Calculated properties

AuGa₂Al₃ [#63], wavelength: 300, thickness: 10 by PBEsol, from the optical spectrum -> intraband plasma frequency 6.74 eV
Li₃Cu₂P₂ [#166] by DFT-PBEsol -> intrinsic (phonon-limited) resistivity along the easy transport direction at 300 K 10.79 μΩ·cm, ρ_max/ρ_min over crystal directions 39.16, ρph(77 K) from Ziman's resistivity formula 2.58 μΩ·cm, phonon-limited TCR at 300 K 0.38 % per K, Drude transport lifetime τtr at T = 300 K 15.8 fs, ħω_p (PBEsol) 4.40 eV
Sr₂(CO₃)(SO₃) [#6] by DFT-r2SCAN -> magnetic moment per atom 0.00 μB per atom
Ga₃AsSe₂ [#156] by DD-RSH-CAM with spin-orbit coupling -> computed electronic band gap 1.34 eV
BaPdTlBi [#63] by isotropic Eliashberg theory in PBEsol -> isotropic Eliashberg Tc 1.5 K
BiPaO₄ [#166] by DFT-r2SCAN -> ΔHf -2.85 eV atom⁻¹
InSnO₃F [#38] by an independent-particle absorption spectrum (r2SCAN+rVV10, shifted to HSE06's gap) -> birefringence (λ = 589 nm) 0.107, n at 589 nm 1.90, computed absorption onset relative to the band gap 0.59 eV
ScTiH₄ [#123] by DFT-r2SCAN -> ΔHf -0.65 eV atom⁻¹
Sr3Pd3CdAs4 [Pmmm] by DFT-r2SCAN -> mean atomic volume 22.4 Å³ per atom
Ac₂MgHfO₆ [#14] by DFT-HSE06 -> magnetic moment per atom 0.00 μB per atom
PbSnI4 [C2/m] by DFT-r2SCAN -> electron effective mass 0.38 m_0
GaGeS [#166] by HSE06 with spin-orbit coupling -> computed electronic band gap 0.67 eV
Ruddlesden–Popper Li₂SrNb₂O₇ [#139] by DFT-HSE06 -> computed min. direct gap 3.47 eV
Ba₃Sr₂Ge₃ [#42] by r2SCAN, from the Fermi surface -> ⟨ωp⟩ 0.79 eV
SrLaBr₅ [#176] by DD-r2SCANH with spin-orbit coupling -> computed electronic band gap 5.80 eV
half-Heusler TaRuSb by r2SCAN, quasi-harmonic to first order -> r2SCAN-calculated average linear thermal expansivity at T = 300 K 5.7 10⁻⁶/K, r²SCAN mean coefficient of linear thermal expansion (CLTE) between 300 and 1000 K 6.0 10⁻⁶/K, r2SCAN Grüneisen parameter γ at 300 K 1.63